Crystal & Space group & Case & Method & Remark & Result \\
\hline
Li2CaI4 & C2/m & (110) surface, 17.3 Å film & LAK & - & EA 2.43 eV \\
MgRh2Bi4 & R-3m, No. 166 & - & DFT (r2SCAN) & - & a 4.519 Å; lattice constant c 29.01 Å \\
Ba2AuO2I & R-3m, No. 166 & - & MACE-MPA-0 (machine-learned potential) & - & lowest zone-center optical phonon frequency (negative if imaginary) 36.04 cm-1 \\
Ta4WC2N3 & P3m1 & neutral N vacancy (site 1 of 3), 40-atom cell & BEEF-vdW & - & density of states N(E) averaged over approximately EF ± 0.4 eV 0.292 states/eV per atom \\
Ti2GaN MAX phase & - & substitutional Nb impurity at the Ga site (NbGa), on 1 of 8 sublattice sites & optPBE-vdW & doubtful: it includes the strain energy of another functional's geometry & substitution energy E_sub 1.40 eV \\
TaV3Co2 & Fmm2, No. 42 & - & hybrid DFT (HSE06) & - & theoretical Eg 0.00 eV \\
TiNiAl5 & P4/mmm & - & PET-OMat-S (machine-learned potential) & - & volume 15.5 Å³/atom \\
Mg15Mn & P-6m2 & neutral Mg vacancy (site 5 of 5), 48-atom cell & DFT (r2SCAN) & doubtful & M_tot per cell 12.36 Bohr magnetons \\
ordered Hf0.5Zr0.25Ti0.25O2 & P-42m, No. 111 & substitutional vanadium impurity at the Ti site, on 1 of 4 sublattice sites & SCAN+rVV10 & doubtful: it includes the strain energy of another functional's geometry & substitution energy E_sub 2.42 eV \\
Pt2Cu3Al4 & P2/m, No. 10 & neutral B at an interstitial site (B(i)), 36-atom simulation cell & DFT (PBEsol) & - & density of states N(E) averaged over approximately EF ± 0.4 eV 0.353 states/eV per atom \\
BaBi5 & Immm, No. 71 & - & hybrid DFT (HSE06) & doubtful: it includes the strain energy of another functional's geometry & ΔHf -0.31 eV per atom \\
ordered Mg0.25Cd0.75S0.25Se0.75 & Pm, No. 6 & - & DFT (PBEsol) & - & ΔHf -0.75 eV per atom \\
La$_{2}$BiO$_{2}$ & I4/mmm & Al atom occupying a Bi lattice site, 1-in-5 replacement & DFT (PBEsol) & - & density of states N(E) averaged over approximately EF ± 0.4 eV 0.291 states/eV per atom \\
Ta4CrW3N4 & I4mm, No. 107 & - & hybrid DFT (HSE06) & - & theoretical Eg 0.00 eV \\
NaCeSe2 & R-3m, No. 166 & - & MACE-MPA-0+D3(BJ) (machine-learned potential) & - & ΔHf -1.64 eV per atom \\
TaNbGe & Pnma & (001) surface, 8.4 Å film & rev-vdW-DF2 & - & vacuum work function 4.49 eV \\
NiTi & Pnma, No. 62 & substitutional Nb impurity at the Ti site (NbTi), on 1 of 16 sublattice sites & PET-OMat-S (machine-learned potential) & - & substitution energy E_sub 0.58 eV \\
Co3Ga2Ge & Cmmm, No. 65 & substitutional Si impurity at the Ge site (SiGe), on 1 of 4 sublattice sites & DFT (r2SCAN) & - & density of states N(E) averaged over approximately EF ± 0.4 eV 0.363 states/eV per atom; spin polarisation near the Fermi level 23.71 %; M_tot per cell 7.544 Bohr magnetons; largest on-site spin moment 0.747 Bohr magnetons \\
GdNiAl & P-62m & (10-10) surface, 5.9 Å film & HISS & - & theoretical Eg 0.00 eV \\
CrS2 & R3m, No. 160 & sheet, 4 layers thick & HISS & - & theoretical minimum direct energy gap 0.989 eV \\
InSb & P4_2/mnm, No. 136 & (100) face, film thickness 11.9 Å & DFT-LDA & doubtful: it includes the strain energy of another functional's geometry & E_surf 0.34 J m-2 \\
ordered Si0.5Sn0.5 & Pmna, No. 53 & (100) face, H-terminated 6.3 Å slab & hybrid DFT (HSE06) & - & theoretical minimum direct energy gap 1.635 eV \\
SnGe8Si3 & Pm & neutral Si-on-Ge antisite (site 8 of 8), 24-atom cell, from the pure elements & DFT (PBEsol) & - & formation enthalpy 0.03 eV \\
ordered Zr0.5Ti0.5IrCoZn & P-4m2, No. 115 & - & DFT (r2SCAN) & - & a 4.271 Å; lattice constant c 6.098 Å \\